DFT results

At the PBEsol level, GaMgBa [P4/nmm] shows a transport spin polarization (negative if minority spins dominate) of 0.0 % and an intermediate-to-minimum plasma frequency ratio of 3.0. At the r²SCAN+rVV10 level, PrRh2IrB2 [P6/mmm] shows a transport spin polarization (negative if minority spins dominate) of 0.0 %, an rms group velocity of electrons at the Fermi energy of 5.10 10⁵ m/s, a min. plasma freq. over all directions of 2.97 eV, a ρ0λ of 12.3 10⁻¹⁶ Ω m², a resistivity × electron MFP, best axis of 5.9 10⁻¹⁶ Ω m² and a resistivity scaling figure of merit ρ0 × λ (worst axis) of 26.8 10⁻¹⁶ Ω m².